Calculations on a (11-20) slab of MgZn3Se3Te (R3m, rhombohedral) (10.3 Å thick film) with DFT (PBEsol) yield an E_vac − E_VBM of 5.5 eV.
With DFT-LDA, we obtain for a free-standing 2D crystal of As2O3 (C2, monoclinic) (1 layer thick) an E_vac − E_VBM of 6.2 eV.
Calculations on a (110) slab of Y3CuO6 (P-1, triclinic) (8.6 Å thick film) with r²SCAN+D3(BJ) yield an E_vac − E_VBM of 5.7 eV.
Calculations on the (110) surface of GeTe2 (I-42d) (10.3 Å film) with SCAN yield an E_vac − E_VBM of 5.2 eV.
Calculations on a (100) slab of AgIBr2 (C2/m, monoclinic) (11.0 Å thick film) with sX-LDA yield an E_vac − E_VBM of 6.5 eV.
With HISS+SOC, we obtain for the (11-20) surface of CaGeSeO6 (P312) (9.8 Å film) an E_vac − E_VBM of 9.1 eV.
Calculations on a (100) slab of Li3ClI2 (Imm2, orthorhombic) (8.6 Å thick film) with revTPSS yield an E_vac − E_VBM of 6.6 eV.
With rVV10, we obtain for a (001) slab of Ag2SO3 (P21/c, monoclinic) (14.1 Å thick film) an E_vac − E_VBM of 6.2 eV.
With HSE06 hybrid DFT, we obtain for a (11-20) slab of In2Ga2STe3 (R3m, rhombohedral) (6.2 Å thick film) an E_vac − E_VBM of 4.9 eV.
Calculations on a (11-20) slab of MgHgS2 (R-3m, rhombohedral) (3.9 Å thick film) with r2SCAN meta-GGA yield an E_vac − E_VBM of 6.4 eV.
Calculations on a (100) slab of KHI2 (I4/mcm, tetragonal) (7.9 Å thick film) with r2SCAN meta-GGA yield an E_vac − E_VBM of 6.6 eV.
Calculations on a (10-11) slab of RaAs2O6 (P-31m, trigonal) (3.5 Å thick film) with BEEF-vdW yield an E_vac − E_VBM of 6.9 eV.
Calculations on the (100) surface of Pb4SnSSe4 (I4/m) (9.5 Å film) with DFT (PBEsol) yield an E_vac − E_VBM of 4.5 eV.
Calculations on a free-standing 2D crystal of AgCrO3F (C2/m, monoclinic) (1 layer thick) with r²SCAN+D3(BJ) yield an E_vac − E_VBM of 7.1 eV.
With r2SCAN meta-GGA, we obtain for a (11-20) slab of Ge6SiC (R3m, rhombohedral) (7.6 Å thick film) an E_vac − E_VBM of 4.9 eV.
With HSE06 hybrid DFT, we obtain for the (11-20) surface of Hg2Zn3Se3Te2 (R3m) (4.2 Å film) an E_vac − E_VBM of 6.0 eV.